compound	symmetry	functional	remark	total energy with respect to the P6422 structure [meV atom⁻¹]
chromium disilicide (CrSi2)	Fm-3m, No. 225	AM05	doubtful: it includes the strain energy of another functional's geometry	670.9